Simulation summary

Calculations on the fluorine-indium pair (FN–InGa) in wurtzite GaN [P6_3mc, hexagonal] (charge +1, spin 1/2, about Cs symmetry, nucleus: Ga with 4 N at 1.93 to 1.95 Å, 3.26 Å from the atom with the most spin, mean of 2 alike) with HSE06 (remark: this charge is never the stable one; the sign means little, as η is near 1) yield a ⁶⁹Ga quadrupole coupling constant of 3.76 MHz and a ηQ of 0.98.